Calculated properties

| Formula | Space group | System | Functional | Remark | Zr-91 spin-dipolar hyperfine constant A_dip (A∥ = A_iso + 2A_dip) [MHz] |
|---|---|---|---|---|---|
| monoclinic zirconium(IV) oxide | - | N incorporated on the O sublattice (NO), charge +2, spin 1/2, on the O site with 3 Zr at a mean 2.09 Å, about C1 symmetry, nucleus: Zr with 7 O at 2.07 to 2.30 Å, 3.13 Å from the atom with the most spin | PBEsol on HSE06 geometries | the isotropic part lacks core polarization | -2.28 |
| HfZrO4 | Pc | Cu on Hf's site, polar orthorhombic phase, Hf and Zr in alternate (001) planes, charge -2, spin 1/2, about C1 symmetry, nucleus: Zr with 7 O at 2.02 to 2.37 Å, 3.62 Å from the atom with the most spin | r2SCAN on HSE06 geometries | hardly checked against measurements for such a metal; the isotropic part lacks core polarization; in a test radical the isotropic part was over 25% off the all-electron value | -0.39 |